Calculated properties

With BLYP, we obtain for MgHf3N4 (Pm-3m) an average DOS within approximately ±0.2 eV of the Fermi level of 0.162 states/eV per atom, a GH of 165.1 GPa, a Young's modulus E in the Hill approximation of 400.6 GPa, an elastic stiffness constant C11 of 462.4 GPa, an elastic stiffness constant C12 of 117.8 GPa and an elastic stiffness constant C44 of 160.5 GPa. Calculations on Tl₂Cu₃Se₄ (Fmmm) with rMGGAC yield an average DOS within approximately ±0.2 eV of the Fermi level of 0.675 states/eV per atom. With PBEsol, we obtain for Fe₅Ge (P-3m1) (-1% isotropic strain within the (11-20) plane) an average DOS within approximately ±0.2 eV of the Fermi level of 0.806 states/eV per atom, a spin polarization near the Fermi level of -22.71 %, a largest single-site spin moment (m_max) of 2.352 μB and an average in-plane stress (σxx + σyy)/2 (tensile > 0) of -4.317 GPa. With LDA, we obtain for In₃Se₄ (R-3m) an average DOS within approximately ±0.2 eV of the Fermi level of 0.164 states/eV per atom. Calculations on BaNbP2 (R-3m) with PBEsol yield an average DOS within approximately ±0.2 eV of the Fermi level of 0.599 states/eV per atom, a mean magnitude of the group velocity on the Fermi surface of 3.760 10⁵ m/s, a GH of 53.01 GPa, a Young's modulus E in the Hill approximation of 132.8 GPa, an elastic stiffness constant C11 of 145.8 GPa and an elastic stiffness constant C12 of 40.47 GPa. Calculations on ordered Ta₀.₅Nb₀.₅W₃ (P4/mmm) with LDA yield an average DOS within approximately ±0.2 eV of the Fermi level of 0.392 states/eV per atom. Calculations on Cd₂IrO₄ (P2/m) (in the Mn₂IrO₄ lattice) with vdW-DF-cx yield an average DOS within approximately ±0.2 eV of the Fermi level of 0.682 states/eV per atom and a largest single-site spin moment (m_max) of 0.000 μB. Calculations on Zn3N2 (Fmmm) (-3.6% uniaxial strain along [001], other dimensions held) with PBEsol (remark: doubtful: it relaxed to a cell whose proportions differ from the given one's by over 8%) yield an average DOS within approximately ±0.2 eV of the Fermi level of 0.079 states/eV per atom, an E_strain of 16.38 meV atom⁻¹ and a σ_uniaxial (tensile > 0) of -13.01 GPa. Calculations on AlBN₂ (P2₁/m) with vdW-DF-C09 yield an average DOS within approximately ±0.2 eV of the Fermi level of 0.175 states/eV per atom. Calculations on Pd₄Co₅ (I4/mmm) with SOGGA yield an average DOS within approximately ±0.2 eV of the Fermi level of 0.929 states/eV per atom, a spin polarization near the Fermi level of -69.90 % and a largest single-site spin moment (m_max) of 1.849 μB. Calculations on GeSiC (P-3m1) (-2.4% isotropic strain within the (0001) plane) with r2SCAN+rVV10 yield an average DOS within approximately ±0.2 eV of the Fermi level of 0.158 states/eV per atom, an E_strain of 20.04 meV atom⁻¹ and an average in-plane stress (σxx + σyy)/2 (tensile > 0) of -9.307 GPa. With LDA, we obtain for Sr₂Ni₆Sn (C2/m) an average DOS within approximately ±0.2 eV of the Fermi level of 0.911 states/eV per atom. With HISS, we obtain for CaNi4Sb2 (R-3m) an average DOS within approximately ±0.2 eV of the Fermi level of 0.363 states/eV per atom. Calculations on PdNiGe2 (P21/m) (at 6 GPa) with HSE06 yield an average DOS within approximately ±0.2 eV of the Fermi level of 0.256 states/eV per atom. With PBEsol+SOC, we obtain for Co₂Ag₃Al₃ (P4/mmm) (P = 2.5 GPa) an average DOS within approximately ±0.2 eV of the Fermi level of 0.474 states/eV per atom, a largest single-site spin moment (m_max) of 0.471 μB and a maximum magnitude of the site-projected orbital moment of 0.024 μB. With AM05, we obtain for Sr₂LaWO₆ (C2/m) (+0.5% isotropic strain within the (001) plane) an average DOS within approximately ±0.2 eV of the Fermi level of 0.416 states/eV per atom. With PBEsol, we obtain for PdNi₃GeSi₃ (R3) (uniaxially strained by +2% along [11-20], zero transverse strain) an average DOS within approximately ±0.2 eV of the Fermi level of 0.369 states/eV per atom, an E_strain of 3.406 meV atom⁻¹ and a σ_uniaxial (tensile > 0) of 4.372 GPa. Calculations on HfZrTaS6 (P3m1) (on the lattice of HfZrTaSe6) with v2-sregTM yield an average DOS within approximately ±0.2 eV of the Fermi level of 0.327 states/eV per atom. With LDA, we obtain for FeB (P-6m2) (+0.75% strain applied along the [1-100] axis) an average DOS within approximately ±0.2 eV of the Fermi level of 0.435 states/eV per atom, a mean magnitude of the group velocity on the Fermi surface of 3.674 10⁵ m/s, an E_strain of 0.524 meV atom⁻¹ and a σ_uniaxial (tensile > 0) of 2.950 GPa. Calculations on WTiS₂Se₂ (P-6m2) (-2.4% isotropic strain within the (0001) plane) with GFN1-xTB (tight binding) (remark: doubtful: it relaxed to a cell whose proportions differ from the given one's by over 8%) yield an average DOS within approximately ±0.2 eV of the Fermi level of 0.827 states/eV per atom, an E_strain of 12.88 meV atom⁻¹ and an average in-plane stress (σxx + σyy)/2 (tensile > 0) of -5.004 GPa. Calculations on HfNiC₂ (P4/nmm) with r2SCAN yield an average DOS within approximately ±0.2 eV of the Fermi level of 0.267 states/eV per atom, a GH of 119.3 GPa, a Young's modulus E in the Hill approximation of 308.5 GPa, an elastic stiffness constant C11 of 396.5 GPa, an elastic stiffness constant C12 of 188.3 GPa and an elastic stiffness constant C13 of 132.1 GPa. Calculations on Ag2PdAl3 (P3m1) with PBEsol (remark: doubtful) yield an average DOS within approximately ±0.2 eV of the Fermi level of 0.294 states/eV per atom. Calculations on CrIr (P4/mmm) with r2SCAN+SOC (remark: doubtful: a missing or small moment may come from starting with too little spin, or none) yield an average DOS within approximately ±0.2 eV of the Fermi level of 0.849 states/eV per atom. With PBEsol, we obtain for AgCu2In4 (R-3m) an average DOS within approximately ±0.2 eV of the Fermi level of 0.358 states/eV per atom, a GH of 25.85 GPa, a Young's modulus E in the Hill approximation of 69.51 GPa, an elastic stiffness constant C11 of 99.28 GPa, an elastic stiffness constant C12 of 63.62 GPa and an elastic stiffness constant C13 of 54.76 GPa. Calculations on V₂Al (I4/mmm) with LDA yield an average DOS within approximately ±0.2 eV of the Fermi level of 0.908 states/eV per atom and a mean magnitude of the group velocity on the Fermi surface of 2.852 10⁵ m/s. With PBEsol, we obtain for Rh₂NiAl₄ (R-3m) an average DOS within approximately ±0.2 eV of the Fermi level of 0.295 states/eV per atom, a GH of 77.34 GPa, a Young's modulus E in the Hill approximation of 200.5 GPa, an elastic stiffness constant C11 of 280.9 GPa, an elastic stiffness constant C12 of 116.6 GPa and an elastic stiffness constant C13 of 107.3 GPa. With HSE12s, we obtain for CoReAs2 (P63/mmc) (remark: doubtful: it relaxed to a cell whose proportions differ from the given one's by over 8%) an average DOS within approximately ±0.2 eV of the Fermi level of 0.277 states/eV per atom, a GH of 78.40 GPa, a Young's modulus E in the Hill approximation of 207.3 GPa, an elastic stiffness constant C11 of 248.2 GPa, an elastic stiffness constant C12 of 151.9 GPa and an elastic stiffness constant C13 of 168.7 GPa. Calculations on HfCuSi₂ (P4/nmm) with BLYP yield an average DOS within approximately ±0.2 eV of the Fermi level of 0.412 states/eV per atom. With MS-B86bl, we obtain for Ru₄Pt (Immm) (in the Ru₄Ni lattice) an average DOS within approximately ±0.2 eV of the Fermi level of 0.776 states/eV per atom. With PBEsol, we obtain for L12-ordered Au₃Cu (-2% isotropic strain within the (111) plane) (remark: doubtful) an average DOS within approximately ±0.2 eV of the Fermi level of 0.292 states/eV per atom, a mean magnitude of the group velocity on the Fermi surface of 8.754 10⁵ m/s and an E_strain of 7.861 meV atom⁻¹. Calculations on Hf₆MnAs₂ (P-62m) with r2SCAN+rVV10 yield an average DOS within approximately ±0.2 eV of the Fermi level of 0.637 states/eV per atom, a spin polarization near the Fermi level of -5.27 % and a largest single-site spin moment (m_max) of 2.317 μB. Calculations on CaWMnP₂ (I-4m2) with r2SCAN (remark: doubtful: it relaxed to a cell whose proportions differ from the given one's by over 8%) yield an average DOS within approximately ±0.2 eV of the Fermi level of 0.527 states/eV per atom, a spin polarization near the Fermi level of 2.49 % and a largest single-site spin moment (m_max) of 3.192 μB.